DFT results

Within DFT-r2SCAN, an O atom (bonded to 2 In and 2 Zn; 3.54 Å from the defect) at an O vacancy (charge +2; the missing O was bonded to 3 In and 2 Zn; nearest metals In at 2.0 Å, In at 2.4 Å, Zn at 2.5 Å, Zn at 2.7 Å and In at 2.7 Å) in a-In-Zn-O (cation ratio In:Zn = 1:1) (remark: not checked against measurements; a learned potential made the glass; without the cell's charged background, about 0.2 eV higher per unit of positive charge; with the core hole its sign may differ) is found to have an initial-state ΔBE(O 1s) vs. the O mean in the defect-free film of -0.01 eV and an initial-state contribution to the O 1s binding energy shift, referenced to the same atom with no defect present of 0.00 eV.
perovskite (CaTiO$_{3}$)_8 containing 5 substitutional Zr at Ti positions (single SQS, zero stress, space group P1) was studied in DD-PBE0 on r²SCAN+rVV10 geometries (remark: not checked against measurements), where its calculated bandgap energy equals 4.88 eV.